DFT results

We ran DFT (PBEsol) on GeSi₂ in No. 141 and found that its lattice constant a is 3.897 Å, its lattice parameter c is 16.46 Å, its theoretical density is 3.422 g/cm³, its mean NN distance is 2.371 Å and its average nearest-neighbor distance around Ge (CN = 4) is 2.395 Å.

When TiNbSiGe in No. 25 is calculated with DFT-LDA, the mean density of states in a window of roughly ±0.4 eV centred on EF is 0.601 states/eV per atom.

When TiSnSi₂Ge₄ in No. 17 (2/2 SL) is calculated with DFT-LDA, the mean density of states in a window of roughly ±0.4 eV centred on EF is 0.394 states/eV per atom.

When Sc₂NbVSi₄ in No. 6 (1/1 SL) is calculated with PET-OMAD-S (machine-learned potential), the bulk modulus K is 134 GPa.

When TaTiNb2C2 in P3m1 (2 + 2 superlattice) is calculated with DFT (PBE), the cell volume per atom is 13.8 A^3/atom.

When alpha-Zr in No. 194 is calculated with r2SCAN meta-GGA, the mean density of states in a window of roughly ±0.4 eV centred on EF is 0.953 states/eV per atom.

When YNiIr in No. 74 (1/1 SL) is calculated with PET-OMat-S (machine-learned potential), the Debye temperature ΘD from the average sound velocity is 304.9 K.

In experiments on Sn (white tin, I41/amd), the density is 7.29 g/cm³ (288 K). We ran r2SCAN meta-GGA on Sn in P63/mmc and found that its theoretical density is 7.227 g/cm³, its mean NN distance is 3.376 Å, its lattice constant a is 3.382 Å, its lattice parameter c is 11.02 Å and its average nearest-neighbor distance around Sn (CN = 12) is 3.379 Å.

We ran PBE+D2 on a two-dimensional (2D) nanosheet of MoSe₂ (2L, parallel orientation, Se eclipsing Se) and found that its EA is 3.89 eV.

When ZrCl4 in P2/c is calculated with PBE+D3(BJ) (remark: doubtful), the direction-averaged hole mass mh (harmonic mean) is 1.855 m_e.

When a two-dimensional (2D) nanosheet of GaSe (2L, parallel orientation, Se eclipsing Se) is calculated with LDA (VWN), the theoretical smallest valence-to-conduction band gap at the same k-point is 1.630 eV.

When a two-dimensional (2D) nanosheet of SnSe₂ (two stacked monolayers, same orientation, selenium above deeper-lying selenium) is calculated with PBE+D3(BJ), the EA is 5.27 eV.

Measurements on InSb (F-43m) find a formation enthalpy of -7.44 kcal/mol, or -0.161 eV/atom (298 K). We ran DFT (PBEsol) on wurtzite InSb in No. 186 and found that its formation energy is -0.07 eV atom⁻¹.

When Y₄AlGaN₆ in No. 164 (1/1 SL) is calculated with PET-OMAD-S (machine-learned potential), the formation energy is -1.38 eV atom⁻¹.

When PtIrCo in No. 156 is calculated with DFT-LDA (remark: not the ground state), the magnetic moment is 0.52 μ_B/atom.

We ran AM05 on TaNbN2 in P-6m2 and found that its formation energy is -1.50 eV atom⁻¹.